With HSE06 ΔSCF on r²SCAN geometries, we obtain for a Zn atom (neighbours O at 1.88, 2.04, 2.18 and 2.21 Å; H at 1.93 Å; nearest metal Ga at 2.85 Å; 1.93 Å from the defect) at an O vacancy holding one H (charge +1; as H on metal; the missing O was bonded to 2 In and 2 Zn; nearest metals Zn at 2.0 Å, In at 2.2 Å, In at 2.2 Å, Zn at 2.5 Å and Zn at 3.5 Å) in a-InGaZnO (In:Ga:Zn = 2:1:1) (remark: not checked against measurements; a learned potential made the glass; without the cell's charged background, about 0.2 eV higher per unit of positive charge) a core-level Zn 2p binding-energy shift (relative to its element's mean in the defect-free film) of 0.55 eV.
With r²SCAN ΔSCF, we obtain for a Zn atom (with a share of the trapped electrons; neighbours O at 2.00, 2.11 and 2.12 Å; nearest metal Zn at 2.53 Å; 1.54 Å from the defect) at an O vacancy holding one H (charge -1; as H on metal; the missing O was bonded to 3 In and 1 Zn; nearest metals Zn at 1.5 Å, Zn at 1.7 Å, Zn at 1.8 Å, Zn at 2.4 Å and Zn at 3.2 Å) in amorphous InGaZnO4 (remark: not checked against measurements; a learned potential made the glass; metals trap two of the electrons, and in HSE06 such forms are almost never as stable as charge +1; includes a lasting rearrangement of the glass; without the cell's charged background, about 0.2 eV higher per unit of positive charge) a core-level Zn 2p binding-energy shift (relative to its element's mean in the defect-free film) of 0.27 eV.
Calculations on a metal with a share of the trapped electrons at an O vacancy (charge 0) in amorphous InZnO_x (In/Zn = 1/5) with HSE06 ΔSCF on r²SCAN geometries (remark: not checked against measurements; a learned potential made the glass; some sites may ionize in a larger cell) yield a core-level Zn 2p binding-energy shift (relative to its element's mean in the defect-free film, highest of 9 sites where that is Zn) of 0.73 eV and a scatter (1σ) of the core-level Zn 2p binding-energy shift (over 9 sites where that is Zn) of 0.43 eV.
Calculations on an O-site vacancy next to an O-site vacancy in wurtzite zinc oxide (space group P63mc) (charge +2, atom: Zn with 2 O at 1.95 to 1.96 Å and 3 Zn at 2.63 to 2.74 Å, 1.5 Å from the defect) with PBEsol ΔSCF on r²SCAN geometries (remark: such values missed their lab check, which had only other elements) yield a core-level Zn 2p binding-energy shift (relative to the perfect crystal) of 1.74 eV.
With LAK ΔSCF on r²SCAN geometries, we obtain for a Zn atom (neighbours O at 1.92 and 1.92 Å; H at 1.55 Å; nearest metal Zn at 2.90 Å; 1.55 Å from the defect) at an O vacancy holding two H (charge 0; as two H on metals; the missing O was bonded to 1 In and 2 Zn; nearest metals Zn at 2.2 Å, In at 2.2 Å, Zn at 2.4 Å, In at 2.9 Å and Zn at 3.2 Å) in a-InGaZnO (In:Ga:Zn = 2:1:3) (remark: not checked against measurements; a learned potential made the glass) a core-level Zn 2p binding-energy shift (relative to its element's mean in the defect-free film) of 1.04 eV.
Calculations on a Zn atom (neighbours O at 1.96, 2.01 and 2.06 Å; H at 1.65 Å; nearest metal Zn at 2.91 Å; 1.65 Å from the defect) at interstitial H (charge -1; as H on metal; nearest metals Zn at 1.6 Å, Zn at 1.9 Å, Zn at 2.6 Å, Zn at 2.8 Å and Zn at 2.9 Å) in amorphous In-Ga-Zn oxide (In:Ga:Zn = 1:1:4) with r²SCAN ΔSCF (remark: not checked against measurements; a learned potential made the glass; usually not the lowest form at this charge; includes a lasting rearrangement of the glass; without the cell's charged background, about 0.2 eV higher per unit of positive charge) yield a core-level Zn 2p binding-energy shift (relative to its element's mean in the defect-free film) of 0.26 eV.
Calculations on a Zn atom (neighbours O at 1.93, 1.93 and 2.03 Å; H at 1.60 Å; nearest metal Zn at 2.62 Å; 1.6 Å from the defect) at an O vacancy holding one H (charge +1; as H on metal; the missing O was bonded to 2 In and 2 Zn; nearest metals Zn at 1.8 Å, Zn at 2.3 Å, In at 2.5 Å, In at 2.6 Å and Zn at 2.8 Å) in amorphous InZnO_x (In/Zn = 1/3) with LAK ΔSCF on r²SCAN geometries (remark: not checked against measurements; a learned potential made the glass; without the cell's charged background, about 0.2 eV higher per unit of positive charge) yield a core-level Zn 2p binding-energy shift (relative to its element's mean in the defect-free film) of 0.20 eV.
Calculations on a N substitutional next to a Zn substitutional in diamond cubic silicon (charge -1, atom: Zn with 3 Si at 2.34 Å and 1 N at 2.90 Å, part of the defect) with HSE06 ΔSCF on r²SCAN geometries (remark: such values missed their lab check, which had only other elements; one k-point can split like atoms by about 0.3 eV) yield a core-level Zn 2p binding-energy shift (relative to Zn on Si's site at charge -2) of 0.94 eV.
Calculations on a Zn atom (neighbours O at 1.85, 1.89 and 1.94 Å; nearest metal Zn at 2.93 Å; 2.16 Å from the defect) at an O vacancy (charge +2; the missing O was bonded to 1 In and 3 Zn; nearest metals Zn at 2.0 Å, Zn at 2.2 Å, Zn at 2.5 Å, In at 2.6 Å and Zn at 3.4 Å) in amorphous InZnO_x (In/Zn = 1/1) with HSE06 ΔSCF on r²SCAN geometries (remark: not checked against measurements; a learned potential made the glass; without the cell's charged background, about 0.2 eV higher per unit of positive charge) yield a core-level Zn 2p binding-energy shift (relative to its element's mean in the defect-free film) of 1.00 eV.
With r²SCAN ΔSCF, we obtain for a Zn atom (neighbours O at 1.86, 1.95, 1.98 and 2.19 Å; nearest metal Zn at 2.85 Å) in a-InGaZnO (In:Ga:Zn = 3:1:2) (defect-free, quenched sample 7) (remark: not checked against measurements; a learned potential made the glass) a core-level Zn 2p binding-energy shift (relative to its element's mean in the defect-free film) of -0.12 eV.
Calculations on a Zn atom (with a share of the trapped electrons; neighbours O at 1.93, 2.05 and 2.25 Å; nearest metal Ga at 2.41 Å; 4.02 Å from the defect) at interstitial H (charge -1; as a hydroxyl; nearest metals Zn at 2.3 Å, Zn at 2.3 Å, Ga at 2.5 Å, Ga at 2.8 Å and In at 3.0 Å) in a-InGaZnO (In:Ga:Zn = 1:1:2) with LAK ΔSCF on r²SCAN geometries (remark: not checked against measurements; a learned potential made the glass; metals trap two of the electrons, and in HSE06 such forms are almost never as stable as charge +1; without the cell's charged background, about 0.2 eV higher per unit of positive charge) yield a core-level Zn 2p binding-energy shift (relative to its element's mean in the defect-free film) of 0.28 eV.
With LAK ΔSCF on r²SCAN geometries, we obtain for the metal atom (of those within 4 Å) whose 1s level changes most at interstitial H (charge +1) in amorphous In-Ga-Zn oxide (In:Ga:Zn = 2:1:2) (remark: not checked against measurements; a learned potential made the glass; without the cell's charged background, about 0.2 eV higher per unit of positive charge; some sites aren't minima in HSE06; some sites include a lasting rearrangement of the glass) a core-level Zn 2p binding-energy shift (relative to its element's mean in the defect-free film, mean over 7 sites where that is Zn) of -0.01 eV, a core-level Zn 2p binding-energy shift (relative to its element's mean in the defect-free film, lowest of 7 sites where that is Zn) of -0.46 eV and a core-level Zn 2p binding-energy shift (relative to its element's mean in the defect-free film, highest of 7 sites where that is Zn) of 0.22 eV.
Calculations on a Zn atom (neighbours O at 1.92, 1.93, 1.99 and 2.01 Å; nearest metal Zn at 2.94 Å) in amorphous In-Ga-Zn oxide (In:Ga:Zn = 4:1:1) (defect-free, quenched sample 1) with LAK ΔSCF on r²SCAN geometries (remark: not checked against measurements; a learned potential made the glass) yield a core-level Zn 2p binding-energy shift (relative to its element's mean in the defect-free film) of -0.20 eV.
With HSE06 ΔSCF on r²SCAN geometries, we obtain for a metal with a share of the trapped electrons at an O vacancy holding one H (charge -1; with two electrons trapped on metals) in amorphous Ga-Zn oxide (Ga:Zn = 1:5) (remark: not checked against measurements; a learned potential made the glass; without the cell's charged background, about 0.2 eV higher per unit of positive charge; some sites may ionize in a larger cell; most sites are probably less stable than at charge +1) a core-level Zn 2p binding-energy shift (relative to its element's mean in the defect-free film, mean over 9 sites where that is Zn) of -0.11 eV, a core-level Zn 2p binding-energy shift (relative to its element's mean in the defect-free film, lowest of 9 sites where that is Zn) of -0.70 eV and a core-level Zn 2p binding-energy shift (relative to its element's mean in the defect-free film, highest of 9 sites where that is Zn) of 0.54 eV.
With LAK ΔSCF on r²SCAN geometries, we obtain for a Zn atom (neighbours O at 1.87, 1.87 and 2.04 Å; nearest metal Ga at 3.18 Å; 2.24 Å from the defect) at an O vacancy (charge +2; the missing O was bonded to 1 Ga and 3 Zn; nearest metals Zn at 2.2 Å, Zn at 2.4 Å, Ga at 2.7 Å, Zn at 2.9 Å and In at 3.5 Å) in a-InGaZnO (In:Ga:Zn = 1:2:1) (remark: not checked against measurements; a learned potential made the glass; without the cell's charged background, about 0.2 eV higher per unit of positive charge) a core-level Zn 2p binding-energy shift (relative to its element's mean in the defect-free film) of 0.95 eV.
With PBEsol ΔSCF on HSE06 geometries, we obtain for a Zn atom (bonded to 4 O at 1.88 to 2.03 Å; 1.3 Å into the amorphous HfO2 from the interface) in a stack of bilayer of a-HfO2 on top of a-In3GaZn2O8 (remark: atoms' shifts narrowly missed their lab check; one small model of the interface; includes this model's interface dipole) a core-level Zn 2p binding-energy shift (relative to the mean line inside the amorphous In3GaZn2O8) of 0.03 eV, an initial-state part of the Zn 2p shift (relative to the mean line inside the amorphous In3GaZn2O8) of 0.07 eV and a final-state (screening) part of the Zn 2p shift (relative to the mean line inside the amorphous In3GaZn2O8) of -0.04 eV.